DFT results

## amorphous In-Ga-Zn oxide (In:Ga:Zn = 1:4:1), defect-free, quenched sample 6
r²SCAN ΔSCF results
remark: such values missed their lab check; a learned potential made the glass
change in the mean binding-energy difference O 1s less In 3d (relative to crystalline In2O3): 0.31 eV
change in the mean binding-energy difference O 1s less Ga 2p (relative to crystalline β-Ga2O3): -0.11 eV
change in the mean binding-energy difference O 1s less Zn 2p (relative to crystalline ZnO): -0.10 eV

## Al(N(CH3)3) adsorbed on Al-terminated D023-ZrAl3(110)
rev-vdW-DF2 results
shortest bond from adsorbate Al to surface Al: 2.54 Å
Al-N bond length within the adsorbate: 2.13 Å
C-N bond length within the adsorbate: 1.48 Å